Simulation summary

r2SCAN+rVV10 gives a film of SrP(10-10) on ScAlN2(010) [wurtzite (10-10)] a work of separation of 1.69 J/m², a shortest distance across of 2.55 Å and an interface dipole of 0.21 eV. r2SCAN+rVV10 predicts that P63/mmc Ti2AlC(0001) on P4/mbm RbAlF4(100) (remark: this method failed a lab check: work of separation) has a work of separation of 1.19 J/m².